DFT results

Task: estimate the optPBE-vdW result for the (100) facet of Br$_2$Cl$_2$MgRb$_2$ (space group I4/mmm) (12.5 Å slab).
Answer: surface energy 0.31 J/m2

Q: What does AM05 give for the (010) facet of CsMgTe$_2$Tl (space group C2/m) (7.0 Å slab) (remark: doubtful: it includes the strain energy of another functional's geometry)?
A: The surface energy is 0.26 J/m2.

Task: estimate the r2SCAN result for the (110) surface of BaScAuTe3 (space group P21/m) (11.5 Å film).
Answer: surface energy 0.37 J/m2

Q: What does r2SCAN+SOC give for the (110) facet of La$_2$Mg (space group P4/mmm) (7.9 Å slab) (remark: doubtful: it includes the strain energy of another functional's geometry)?
A: The surface energy is 0.76 J/m2.

Q: What does PBEsol give for the (010) facet of F$_8$MgY$_2$ (space group C2/m) (10.5 Å slab)?
A: The surface energy is 0.64 J/m2.

Q: What does WC give for the (001) facet of Pt$_3$Si (space group Pnma) (13.8 Å slab) (remark: doubtful: it includes the strain energy of another functional's geometry)?
A: The surface energy is 2.12 J/m2.

Task: estimate the BLYP result for the (11-20) facet of BaO$_6$PdSb (space group P312) (7.9 Å slab) (remark: doubtful: it includes the strain energy of another functional's geometry).
Answer: surface energy 0.87 J/m2

Q: What does r2SCAN+SOC give for the (11-20) surface of BaPtZn (space group P-6m2) (8.8 Å film)?
A: The surface energy is 0.74 J/m2.

Task: estimate the HSE06 result for the (10-10) facet of GaNi$_2$Y (space group R-3m) (11.8 Å slab) (remark: doubtful: it includes the strain energy of another functional's geometry).
Answer: surface energy 1.65 J/m2

Task: estimate the LDA result for the (100) surface of SrMgPtGa2 (space group Imm2) (8.7 Å film) (remark: doubtful: it includes the strain energy of another functional's geometry).
Answer: surface energy 1.06 J/m2

Task: estimate the PBEsol result for the (110) facet of Nb$_8$Rh (space group I4/mmm) (13.7 Å slab).
Answer: surface energy 2.64 J/m2

Q: What does PBEsol give for the (11-20) facet of CoFe$_2$Ni$_4$ (space group R3m) (6.2 Å slab)?
A: The surface energy is 2.70 J/m2.

Q: What does BEEF-vdW give for the (11-20) facet of Cd$_4$S$_3$SnTe$_2$ (space group R3m) (8.3 Å slab) (remark: doubtful: it includes the strain energy of another functional's geometry)?
A: The surface energy is 0.09 J/m2.

Q: What does HSE06 give for the (100) facet of Ag$_2$Au$_6$Zn$_3$ (space group C2/m) (13.9 Å slab) (remark: doubtful: it includes the strain energy of another functional's geometry)?
A: The surface energy is 1.01 J/m2.

Task: estimate the PBEsol result for the (010) surface of CrZrTaC3 (space group Imm2) (8.9 Å film).
Answer: surface energy 1.46 J/m2

Task: estimate the OFR2 result for the (10-10) facet of Al$_5$Mn (space group P6$_3$22) (12.4 Å slab) (remark: doubtful: it includes the strain energy of another functional's geometry).
Answer: surface energy 1.59 J/m2

Q: What does PBEsol give for the (10-10) facet of IrPTi (space group P-62m) (16.1 Å slab)?
A: The surface energy is 2.51 J/m2.

Task: estimate the PET-OMAD-S (machine-learned potential) result for KLi2AsBr6(11-20) surface (space group R-3) (13.4 Å film).
Answer: surface energy 0.15 J/m2

Q: What does HSE06 give for the (110) facet of M-yttrium tantalate (4.7 Å slab)?
A: The surface energy is 1.04 J/m2.

Task: estimate the vdW-DF3-opt2 result for the (11-20) facet of In$_5$NP$_4$ (space group R3m) (8.1 Å slab) (remark: doubtful: it includes the strain energy of another functional's geometry).
Answer: surface energy 0.64 J/m2

Task: estimate the PBEsol result for the (100) facet of Ga$_2$Rh$_2$Sr (space group I4/mmm) (8.6 Å slab).
Answer: surface energy 1.47 J/m2

Task: estimate the HSE06 result for the (010) facet of Cd$_2$Te$_3$Zn (space group Cc) (20.2 Å slab).
Answer: surface energy 0.25 J/m2

Task: estimate the PET-OMat-S (machine-learned potential) result for the (11-20) surface of PtNi3Cu2Al4 (space group P3m1) (8.0 Å film).
Answer: surface energy 1.45 J/m2

Q: What does PET-MAD-S 1.6 (machine-learned potential) give for the (010) surface of SrPt2InSb (space group P21/m) (9.0 Å film) (remark: doubtful: the cells may differ in a second way, such as a distortion that only some of them made, so their differences needn't come from the stated change)?
A: The surface energy is 0.81 J/m2.